DFT results

Ag₅AuZn₆ (space group Cmmm, #65) / DFT (r2SCAN) / average partial charge on silver by Bader partitioning: -0.28 e / average partial charge on gold by Bader partitioning: -0.81 e / average partial charge on zinc by Bader partitioning: 0.36 e
C₉H₅CrNO₄ (space group P2₁/c, #14) / r²SCAN+rVV10 / minimum H–C interatomic distance: 1.08 angstrom / minimum C–O interatomic distance: 1.16 angstrom / minimum N–C interatomic distance: 1.34 angstrom / minimum Cr–C interatomic distance: 1.81 angstrom